{"compound": "O⁻ production by DEA to gas-phase MoOS2 with MoS2 as the neutral fragment", "method": "B2GP-PLYP-D3(BJ)//ωB97X-D3(BJ)", "remark": "not checked against measurements; spin-contaminated", "thermochemical threshold at 0 K [eV]": 4.89}
{"compound": "non-crystalline Al2O3 with 7.2 surface OH groups per square nanometer", "system": "reaction O-H* + MoCp2H2 → O-MoH2(C5H5)* + CpH (MoCp2H2 = bis(cyclopentadienyl)dihydridomolybdenum) at a full inhibitor layer of acetylacetone (enol) (bound by Hacac + OH* → C5H7O2* + H2O; 3.6 per nm²), 1.11 nm² supercell, gas pressure 10 Pa", "method": "transition-state theory on optB88-vdW//r²SCAN+rVV10", "remark": "not checked against measurements; from a constrained structure, not a true saddle; one patch of a glass that a learned potential made; the final products' energy is unknown; the slab has a lower form; with estimated vibrations", "log₁₀ of the net reaction rate per surface site (s⁻¹) at 150 °C, side reactions ignored": -48.3, "log₁₀ of the net reaction rate per surface site (s⁻¹) at 250 °C, side reactions ignored": -39.3, "log₁₀ of the net reaction rate per surface site (s⁻¹) at 350 °C, side reactions ignored": -33.1}